First-principles data

| Compound | Symmetry | Case | Method | Remark | E_surf [J/m^2] |
|---|---|---|---|---|---|
| Mn5ZnGa2 | I4/mmm | (100) surface, 3.8 Å film | PBEsol | doubtful | 1.98 |